{"compound": "low-density amorphous InGaZnO4 (5.53 g/cm³)", "system": "In atom (bonded to 6 O at 2.10 to 2.40 Å), defect-free, melt-quenched sample 3", "method": "r2SCAN with semicore states", "remark": "such values missed their lab check, which had only other elements; a learned potential made the glass", "¹¹⁵In nuclear quadrupole coupling constant (C_Q) [MHz]": 193}